Compound	System	Theory	Remark	Result
reaction [B(OH)₄]⁻(aq) + C₆H₈O₇(aq) ⇌ [B(C₆H₅O₇)(OH)]⁻(aq) + 3 H₂O	ligand, in any protonation state: citrate	ωB97M-V/SMD//B3LYP-D4 with 12 explicit outer waters plus a DLPNO-CCSD(T) correction found without them	not checked against measurements, and ωB97M-V/SMD's mean absolute error on binding constants is 2.5 log units	log K at 25 °C 7.1
reaction [Zr(OH)₄(H₂O)₂] + C₇H₆O₂ ⇌ [Zr(C₇H₅O₂)(OH)₃(H₂O)₂] + H₂O in aqueous solution	ligand, in any protonation state: benzoate	ωB97M-V/C-PCM//B3LYP-D4 with no outer waters	not checked against measurements, and ωB97M-V/SMD's mean absolute error on binding constants is 9.3 log units	log K at 25 °C 5.6
the aqueous equilibrium [B(H3SiO4)(OH)2] + H4SiO4 ⇌ [B(H3SiO4)2(OH)] + H2O	ligand, in any protonation state: silicate	ωB97M-V/SMD//B3LYP-D4 with 12 explicit outer waters	not checked against measurements, and ωB97M-V/SMD's mean absolute error on binding constants is 2.5 log units	log K at 25 °C -2.1; standard free energy of reaction (ΔG°_r, 25 °C) 11.8 kJ/mol
equilibrium [WO₃(OH)]⁻ + C₇H₆O₃ ⇌ [WO₂(C₇H₄O₃)(OH)(H₂O)]⁻ in aqueous solution	ligand, in any protonation state: salicylate	r2SCAN-D4/SMD//B3LYP-D4 with 12 explicit outer waters	not checked against measurements, and ωB97M-V/SMD's mean absolute error on binding constants is 2.5 log units	log K at 25 °C 4.1
reaction of [Hf(OH)₂(H₂O)₆]²⁺ with C₃H₆O₃ in water to give [Hf(C₃H₄O₃)(H₂O)₆]²⁺ and 2 H₂O	ligand, in any protonation state: L-lactate	ωB97M-V/SMD//B3LYP-D4 with no outer waters	not checked against measurements, and ωB97M-V/SMD's mean absolute error on binding constants is 9.3 log units	log K at 25 °C 6.4; standard free energy of reaction (ΔG°_r, 25 °C) -36.3 kJ/mol
the aqueous equilibrium [TaO(OH)3(H2O)2] + C6H9NO6 ⇌ [Ta(C6H6NO6)(OH)2(H2O)] + 3 H2O	ligand, in any protonation state: nitrilotriacetate	ωB97M-V/SMD//B3LYP-D4 with no outer waters	not checked against measurements, and ωB97M-V/SMD's mean absolute error on binding constants is 9.3 log units	log K at 25 °C 16.9; standard free energy of reaction (ΔG°_r, 25 °C) -96.3 kJ/mol
reaction [Ge(C₃H₂O₄)(OH)₃(H₂O)]⁻(aq) + C₃H₄O₄(aq) ⇌ [Ge(C₃H₂O₄)₂(OH)(H₂O)]⁻(aq) + 2 H₂O	ligand, in any protonation state: malonate	PBE0-D3(BJ)/SMD//B3LYP-D4 with 12 explicit outer waters	not checked against measurements, and ωB97M-V/SMD's mean absolute error on binding constants is 2.5 log units	log K at 25 °C 6.6
reaction [Sb(OH)₆]⁻(aq) + C₄H₆O₆(aq) ⇌ [Sb(C₄H₄O₆)(OH)₄]⁻(aq) + 2 H₂O	ligand, in any protonation state: L-tartrate	LC-ωPBE-D3(BJ)/SMD//B3LYP-D4 with no outer waters	not checked against measurements, and ωB97M-V/SMD's mean absolute error on binding constants is 9.3 log units	log K at 25 °C 10.2
reaction [Pt(OH)₄(H₂O)₂] + C₂H₇NO ⇌ [Pt(C₂H₆NO)(OH)₃(H₂O)] + 2 H₂O in aqueous solution	ligand, in any protonation state: ethanolamine	ωB97M-V/C-PCM//B3LYP-D4 with no outer waters	not checked against measurements, and ωB97M-V/SMD's mean absolute error on binding constants is 9.3 log units	log K at 25 °C 17.0
reaction [RuO(OH)₄] + C₂H₅NO₂ ⇌ [RuO₃(C₂H₅NO₂)(H₂O)] + H₂O in aqueous solution	ligand, in any protonation state: glycinate	PBE0-D3(BJ)/SMD//B3LYP-D4 with no outer waters	not checked against measurements, and ωB97M-V/SMD's mean absolute error on binding constants is 9.3 log units	log K at 25 °C 1.3
[TeO(C₂H₃O₂)(OH)₄]⁻ + C₂H₄O₂ = [TeO(C₂H₃O₂)₂(OH)₃]⁻ + H₂O (aqueous)	ligand, in any protonation state: acetate	r2SCAN-D4/SMD//B3LYP-D4 with 12 explicit outer waters	not checked against measurements, and ωB97M-V/SMD's mean absolute error on binding constants is 2.5 log units	log K at 25 °C -5.1
aqueous complexation reaction [Ge(OH)₆]²⁻ + C₇H₆O₃ = [Ge(C₇H₄O₃)(OH)₄]²⁻ + 2 H₂O	ligand, in any protonation state: salicylate	PBE0-D3(BJ)/SMD//B3LYP-D4 with 12 explicit outer waters	not checked against measurements, and ωB97M-V/SMD's mean absolute error on binding constants is 2.5 log units	log K at 25 °C 12.2
[Sb(OH)₆]⁻ + C₂H₅NO₂ = [Sb(C₂H₄NO₂)(OH)₅]⁻ + H₂O (aqueous)	ligand, in any protonation state: glycinate	r2SCAN-D4/SMD//B3LYP-D4 with 12 explicit outer waters	not checked against measurements, and ωB97M-V/SMD's mean absolute error on binding constants is 2.5 log units	log K at 25 °C -4.0
equilibrium [MoO₃(OH)]⁻ + C₇H₆O₃ ⇌ [MoO₂(C₇H₄O₃)(OH)(H₂O)]⁻ in aqueous solution	ligand, in any protonation state: salicylate	DLPNO-CCSD(T)/CBS//B3LYP-D4 plus ωB97M-V/SMD solvation with no outer waters	not checked against measurements, and ωB97M-V/SMD's mean absolute error on binding constants is 9.3 log units	log K at 25 °C -1.4
aqueous complexation reaction [Ge(C₂O₄)₂(OH)₂]²⁻ + C₂H₂O₄ = [Ge(C₂O₄)₃]²⁻ + 2 H₂O	ligand, in any protonation state: oxalate	ωB97M-V/C-PCM//B3LYP-D4 with no outer waters	not checked against measurements, and ωB97M-V/SMD's mean absolute error on binding constants is 9.3 log units	log K at 25 °C 10.6
reaction [TaO(OH)₄(H₂O)]⁻(aq) + C₃H₆O₃(aq) ⇌ [Ta(C₃H₄O₃)(OH)₄]⁻(aq) + 2 H₂O	ligand, in any protonation state: L-lactate	r2SCAN-D4/SMD//B3LYP-D4 with no outer waters	not checked against measurements, and ωB97M-V/SMD's mean absolute error on binding constants is 9.3 log units	log K at 25 °C 12.3
reaction [Zr(OH)₄(H₂O)₂] + C₄H₄O₄ ⇌ [Zr(C₄H₂O₄)(OH)₂(H₂O)₂] + 2 H₂O in aqueous solution	ligand, in any protonation state: maleate	ωB97M-V/C-PCM//B3LYP-D4 with no outer waters	not checked against measurements, and ωB97M-V/SMD's mean absolute error on binding constants is 9.3 log units	log K at 25 °C 7.8
equilibrium [WO₃(OH)]⁻ + C₆H₅NO₂ ⇌ [WO₂(C₆H₄NO₂)(OH)₂]⁻ in aqueous solution	ligand, in any protonation state: picolinate	PBE0-D3(BJ)/SMD//B3LYP-D4 with no outer waters	not checked against measurements, and ωB97M-V/SMD's mean absolute error on binding constants is 9.3 log units	log K at 25 °C 2.9
the aqueous equilibrium [Hf(OH)6]²⁻ + C3H6O3 ⇌ [Hf(C3H4O3)(OH)4]²⁻ + 2 H2O	ligand, in any protonation state: L-lactate	PBE0-D3(BJ)/SMD//B3LYP-D4 with no outer waters	not checked against measurements, and ωB97M-V/SMD's mean absolute error on binding constants is 9.3 log units	log K at 25 °C 14.9
[MoO₂(C₂H₂O₄)(C₂O₄)(OH)]⁻ + C₂H₂O₄ = [MoO₂(C₂HO₄)(C₂H₂O₄)(C₂O₄)]⁻ + H₂O (aqueous)	ligand, in any protonation state: oxalate	r2SCAN-D4/SMD//B3LYP-D4 with no outer waters	not checked against measurements, and ωB97M-V/SMD's mean absolute error on binding constants is 9.3 log units	log K at 25 °C -2.5
aqueous conversion of [WO₄]²⁻ to [WO₃(C₆H₄NO₂)(OH)]²⁻ by uptake of one neutral C₆H₅NO₂ molecule	ligand, in any protonation state: picolinate	DLPNO-CCSD(T)/CBS//B3LYP-D4 plus ωB97M-V/SMD solvation with no outer waters	not checked against measurements, and ωB97M-V/SMD's mean absolute error on binding constants is 9.3 log units	log K at 25 °C 2.0
reaction [Ru(OH)₄(H₂O)₂] + C₂H₅NO₂ ⇌ [Ru(C₂H₄NO₂)(OH)₃(H₂O)] + 2 H₂O in aqueous solution	ligand, in any protonation state: glycinate	ωB97M-V/C-PCM//B3LYP-D4 with no outer waters	not checked against measurements, and ωB97M-V/SMD's mean absolute error on binding constants is 9.3 log units	log K at 25 °C 15.2
[Ge(C₆H₄O₂)(OH)₃]⁻ + C₆H₆O₂ = [Ge(C₆H₄O₂)₂(OH)(H₂O)]⁻ + H₂O (aqueous)	ligand, in any protonation state: catecholate	LC-ωPBE-D3(BJ)/SMD//B3LYP-D4 with no outer waters	not checked against measurements, and ωB97M-V/SMD's mean absolute error on binding constants is 9.3 log units	log K at 25 °C 0.8
reaction [Zr(OH)₄(H₂O)₂] + C₅H₉NO₂ ⇌ [Zr(C₅H₈NO₂)(OH)₃(H₂O)] + 2 H₂O in aqueous solution	ligand, in any protonation state: L-prolinate	PBE0-D3(BJ)/SMD//B3LYP-D4 with no outer waters	not checked against measurements, and ωB97M-V/SMD's mean absolute error on binding constants is 9.3 log units	log K at 25 °C 5.1
[MoO(OH)₃(H₂O)](aq) + C₂H₄O₂ ⇌ [MoO(C₂H₃O₂)(OH)₂(H₂O)₂](aq)	ligand, in any protonation state: acetate	PBE0-D3(BJ)/SMD//B3LYP-D4 with no outer waters	not checked against measurements, and ωB97M-V/SMD's mean absolute error on binding constants is 9.3 log units	log K at 25 °C -0.6
reaction [Ru(OH)₄(H₂O)₂] + H₃PO₄ ⇌ [Ru(H₂PO₄)(OH)₃(H₂O)₂] + H₂O in aqueous solution	ligand, in any protonation state: phosphate	PBE0-D3(BJ)/SMD//B3LYP-D4 with no outer waters	not checked against measurements, and ωB97M-V/SMD's mean absolute error on binding constants is 9.3 log units	log K at 25 °C 9.4
reaction [Ru(OH)₄(H₂O)₂] + C₅H₈O₂ ⇌ [Ru(C₅H₇O₂)(OH)₃(H₂O)] + 2 H₂O in aqueous solution	ligand, in any protonation state: acetylacetonate	ωB97M-V/C-PCM//B3LYP-D4 with no outer waters	not checked against measurements, and ωB97M-V/SMD's mean absolute error on binding constants is 9.3 log units	log K at 25 °C 9.3
aqueous complexation reaction [Ti(H₃SiO₄)(OH)₅]²⁻ + H₄SiO₄ = [TiO(H₃SiO₄)₂(OH)₂]²⁻ + 2 H₂O	ligand, in any protonation state: silicate	DLPNO-CCSD(T)/CBS//B3LYP-D4 plus ωB97M-V/SMD solvation with no outer waters	not checked against measurements, and ωB97M-V/SMD's mean absolute error on binding constants is 9.3 log units	log K at 25 °C 12.1
reaction [CrO₂(OH)₂] + C₂H₅NO₂ ⇌ [CrO₃(C₂H₅NO₂)] + H₂O in aqueous solution	ligand, in any protonation state: glycinate	PBE0-D3(BJ)/SMD//B3LYP-D4 with no outer waters	not checked against measurements, and ωB97M-V/SMD's mean absolute error on binding constants is 9.3 log units	log K at 25 °C 3.3
the aqueous equilibrium [Ta(C2O4)(OH)4]⁻ + C2H2O4 ⇌ [Ta(C2O4)2(OH)2(H2O)]⁻ + H2O	ligand, in any protonation state: oxalate	ωB97M-V/SMD//B3LYP-D4 with no outer waters	not checked against measurements, and ωB97M-V/SMD's mean absolute error on binding constants is 9.3 log units	log K at 25 °C 6.1; standard free energy of reaction (ΔG°_r, 25 °C) -35.0 kJ/mol
ligand exchange [NbO(OH)₃(H₂O)₂] + Br⁻ + H⁺ ⇌ [NbOBr(OH)₂(H₂O)₂] + H₂O in water	-	PBE0-D3(BJ)/SMD//B3LYP-D4 with no outer waters and a literature proton hydration energy	not checked against measurements, and ωB97M-V/SMD's mean absolute error on binding constants is 9.3 log units	log K at 25 °C 6.2
aqueous complexation reaction [TiO(OH)₄]²⁻ + C₄H₆O₅ = [Ti(C₄H₃O₅)(OH)₃]²⁻ + 2 H₂O	ligand, in any protonation state: L-malate	r2SCAN-D4/SMD//B3LYP-D4 with 12 explicit outer waters	not checked against measurements, and ωB97M-V/SMD's mean absolute error on binding constants is 2.5 log units	log K at 25 °C 14.4